Calculated properties

| crystal | case | theory | remark | formation energy relative to monoclinic P21/c bulk and gas-phase H2O at 0 K [meV per cation] | polymorph energy of the bulk from which the slab was cut, measured from the monoclinic (P21/c) bulk [meV per cation] |
|---|---|---|---|---|---|
| Pbcn HfO2 (011) slab in vacuum (8 cation layers) | indexed on a 4.9 × 5.7 × 5.2 Å cell, with 3 H2O taken up on each face per 38 Å² cell | LDA on r²SCAN+rVV10 geometries | not checked against measurements | 38.6 | 184.9 |